Simulation summary

Within RPBE, Sn migration by the vacancy mechanism in W (space group Im-3m) (path: the lowest for long-range travel, on W's site, paired with a vacancy of W) is found to have a migration barrier of 2.16 eV. An H atom (of a hydroxyl; nearest O at 0.997 and 1.70 Å; its O has Ga at 1.88 Å (which has 4 O), In at 2.18 Å (6 O)) at interstitial H (charge +1; as a hydroxyl; nearest metals Ga at 2.3 Å, In at 2.5 Å, In at 2.8 Å, In at 3.1 Å and Zn at 3.2 Å) in amorphous InGaZnO4 (cooled at 3 K/ps) was studied in LAK on r2SCAN geometries (remark: such values missed their lab check, which had only other elements; a learned potential made the glass), where its ²H quadrupole coupling constant C_Q equals 0.199 MHz and its asymmetry η_Q of the quadrupole coupling tensor equals 0.10. bond scission in CH2OH* yielding CHOH* + H* on hexagonal MoSi2(10-11) terminated by Si atoms was studied in r2SCAN+rVV10//rev-vdW-DF2 (remark: not checked against measurements; the surface itself rearranges), where its energy change of the surface reaction, each species adsorbed on its own equals 0.11 eV. an antiparallel HfS2 bilayer undergoing an interlayer translation from the AbC AcB to the AbC BaC registry (sites lettered from the bottom, anions in capitals) was studied in rev-vdW-DF2 (remark: not checked against measurements; sensitive to the choice of valence shells), where its interlayer binding energy per unit area equals 17.81 meV Å⁻², its sliding barrier ΔE equals 11.74 meV per unit cell, its sliding energy barrier per unit area equals 1.036 meV Å⁻² and its maximum lateral force per unit area during interlayer sliding equals 250 MPa. A Cl atom (bonded to Ti; accepting 3 H bonds from O; one of 3 alike) of intact adsorbed TiCl4 on non-crystalline HfO2 carrying 6.7 OH per nm² of surface (coverage 0.84 per nm²) was studied in r2SCAN ΔSCF on r2SCAN+rVV10 geometries (remark: its lab check passed, but had no case like this; one small patch, and a learned potential made the glass; a bond of the surface opens), where its Cl 2p3/2 XPS binding energy referred to the vacuum level of the surface before adsorption and calibrated to a single measured peak equals 202.84 eV. Within scalar-relativistic r2SCAN, an isolated pair of neutral N and Pd atoms (lowest electronic state found) is found to have a relative energy E_rel of the second-lowest vs. the lowest electronic configuration found at 1 Å of 0.03 eV, a relative energy E_rel of the second-lowest vs. the lowest electronic configuration found at 1.1 Å of 0.17 eV, a relative energy E_rel of the second-lowest vs. the lowest electronic configuration found at 1.2 Å of 0.37 eV, a relative energy E_rel of the second-lowest vs. the lowest electronic configuration found at 1.3 Å of 0.53 eV, a relative energy E_rel of the second-lowest vs. the lowest electronic configuration found at 1.4 Å of 0.66 eV and a relative energy E_rel of the second-lowest vs. the lowest electronic configuration found at 1.5 Å of 0.75 eV. Within PBE0-D3(BJ)//ωB97X-D3(BJ), the gas-phase dissociative ionization e⁻ + Mo(tBu)F5 → MoF5 + tBu⁺ + 2 e⁻ (remark: not checked against measurements) is found to have a thermodynamic energy threshold E_thr at 0 K of 7.60 eV. Within transition-state theory on r2SCAN+rVV10, (cyclopentadienyl)tris(dimethylamido)hafnium adsorbed on a full inhibitor layer of methanethiol (bound by MeSH → CH3S* + ½ H2; 6.1 per nm²) on clean Cu(111) (1.48 nm² cell) (remark: not checked against measurements; with estimated vibrations) is found to have an activation energy of non-dissociative desorption at 250 °C (Arrhenius) of 0.64 eV, a log10 of the prefactor of molecular desorption in s⁻¹ at 250 °C of 19.1, a log10(k_des/s⁻¹) for molecular desorption at 150 °C of 11.5 and a log10(k_des/s⁻¹) for molecular desorption at 250 °C of 13.0.